DFT results

[HSE06] Hf2TaMoSi2 (space group Pmn21): density of states within about 0.4 eV of the Fermi energy = 0.197 states/eV per atom
[LDA] Ta4ZnGaC2 (space group P-6m2), Ge substituting for Ga, 1 in 4: density of states within about 0.4 eV of the Fermi energy = 0.387 states/eV per atom
[r²SCAN] TaVW4Mo2 (space group P-4m2), neutral W vacancy (site 3 of 3), 32-atom cell: density of states within about 0.4 eV of the Fermi energy = 0.573 states/eV per atom
[PBEsol] MoCr4 (space group I4/m), neutral Cr vacancy, 25-atom cell (remark: doubtful: the average over energy may be far from the value at the Fermi level itself, and can even change the other way): density of states within about 0.4 eV of the Fermi energy = 0.807 states/eV per atom
[PBEsol] BaLa3Ag4 (space group P4/mmm), substitutional magnesium impurity at the silver site (Mg_Ag), 1 of 16 replaced: density of states within about 0.4 eV of the Fermi energy = 0.996 states/eV per atom
[r²SCAN] Zr3InC (space group Pm-3m), substitutional niobium impurity at the zirconium site (Nb_Zr), 4.17% Nb substitution: density of states within about 0.4 eV of the Fermi energy = 0.524 states/eV per atom
[optB88-vdW] Nb3V8Ru (space group R3m), Ta substituting for Nb (next to 3 Nb, 1 Ru and 12 V), 16.7% Ta: density of states within about 0.4 eV of the Fermi energy = 0.955 states/eV per atom
[PBEsol] Nb3MoN4 (space group P-6m2), C substituting for N (next to 6 Nb), 25% C: density of states within about 0.4 eV of the Fermi energy = 0.331 states/eV per atom
[r2SCAN+D3(BJ)] TiPt3S3Te4Se (space group Cm): density of states within about 0.4 eV of the Fermi energy = 0.234 states/eV per atom, mixing enthalpy with respect to Cm TiPt3S3Se5 and Cm TiPt3S3Te5 = 1.862 meV atom⁻¹
[rev-vdW-DF2] In3Se4, neutral In vacancy (6-fold site) in a sheet, 28-atom cell: density of states within about 0.4 eV of the Fermi energy = 0.127 states/eV per atom
[HSE06] HfZrC (space group P3m1): density of states within about 0.4 eV of the Fermi energy = 0.529 states/eV per atom
[SOGGA] Sc6GeAs2Te3 (space group P-1): density of states within about 0.4 eV of the Fermi energy = 0.387 states/eV per atom
[PBEsol] Fe2Co2PtNi (space group P3m1), neutral platinum-on-nickel antisite defect (Pt_Ni), cell size N_atoms = 36: density of states within about 0.4 eV of the Fermi energy = 0.800 states/eV per atom, spin polarisation near the Fermi level = -20.11 %, total magnetic moment per cell = 56.87 μ_B, maximum atom-resolved spin moment = 2.770 μ_B
[r²SCAN] Y3Al2 (space group P4/mbm): density of states within about 0.4 eV of the Fermi energy = 1.044 states/eV per atom
[PBEsol] A15 Mo3Ir, substitutional platinum impurity at the iridium site (Pt_Ir), 1 of 8 replaced: density of states within about 0.4 eV of the Fermi energy = 1.067 states/eV per atom
[HSE06] Ca2Pd3AuGa4 (space group C222), substitutional aluminum impurity at the gallium site (Al_Ga) (site 2 of 3), 1 of 12 replaced (remark: doubtful: the cells may differ in a second way, such as a distortion that only some of them made, so their differences needn't come from the stated change): density of states within about 0.4 eV of the Fermi energy = 0.385 states/eV per atom